Computed values

Compound  Case  Method  Remark  Binding energy E_b of the hafnium 4f7/2 level with respect to the vacuum level of the surface without adsorbates (calibrated to one measured line) [eV]
aminated monoclinic HfO2(001), with 3.8 bridging NH2 and 3.8 bridging OH per nm²  surface Hf atom (bonded to 6 O; 1.7 Å below the adsorbate-free surface's top heavy atom) beside intact adsorbed hexafluoroacetylacetone (enol), coverage 0.95 per nm²  PBEsol ΔSCF on r2SCAN+rVV10 geometries  its lab check passed, but had no case like this; the surface is metastable, as it has a lower form; its calibration, in a metal, may not carry over; at best metastable, as a reacted form is lower; a bond of the surface opens; less sure for a transition metal in a compound  20.46